Simulation summary

Calculations on Sm₇Hg₆Si₂ (I4/mmm) with DFT-PBEsol yield a f-electron excitation energy to the unoccupied bands in the Hubbard-I approximation of 5.4 eV.
Calculations on Sm₃Ir₂Si₂ (Cmcm) with DFT-PBEsol yield a f-electron excitation energy to the unoccupied bands in the Hubbard-I approximation of 5.1 eV.
With DFT-PBEsol, we obtain for RbEuO₂ (R-3m) a f-electron excitation energy to the unoccupied bands in the Hubbard-I approximation of 7.5 eV.
With DFT-PBEsol, we obtain for EuYTiO₅ (P2₁/m) a f-electron excitation energy to the unoccupied bands in the Hubbard-I approximation of 8.0 eV.
With DFT-PBEsol, we obtain for Rb₂NaGdCl₆ (P2₁/c) a f-electron excitation energy to the unoccupied bands in the Hubbard-I approximation of 9.9 eV.
Calculations on CeNi5As3 (Cmcm) with DFT-PBEsol yield a f-electron excitation energy to the unoccupied bands in the Hubbard-I approximation of 2.0 eV.
With DFT-PBEsol, we obtain for Sm₂SbN (P4/nmm) a f-electron excitation energy to the unoccupied bands in the Hubbard-I approximation of 5.7 eV.
Calculations on GdFeSi (P4/nmm) with DFT-PBEsol yield a f-electron excitation energy to the unoccupied bands in the Hubbard-I approximation of 7.2 eV.